Calculated properties

Calculations on La₃PdCu₃ in Imm2, No. 44 with DFT (r2SCAN) yield a length of lattice vector a of 3.948 angstrom, a lattice constant b of 4.375 angstrom and a c-axis length of 19.35 angstrom.
With hybrid DFT (HSE06), we obtain for V_P[0] in BaCo₂P₂O₈ in P-3, No. 147 (39-site supercell) an average outward displacement of the defect's nearest neighbors of 0.461 angstrom and a maximum displacement of a host atom from its unrelaxed position of 0.586 angstrom.